At the r2SCAN level, Ta3B4 (Immm, No. 71) (remark: not checked against measurements) shows an AFS (sum of spin-up and spin-down) of 28.8 Å⁻², an average carrier speed at the Fermi level of 8.12 ×10⁵ m/s and a density of states at the Fermi level of 0.242 states/(eV atom).